| formula | space group | system | theory | average v<sub>F</sub> [10⁵ m/s] | largest local magnetic moment (spin contribution) [Bohr magnetons] |
|---|---|---|---|---|---|
| TiIrCoAl | F-43m | under 8 GPa | PBEsol | 3.288 | 0.901 |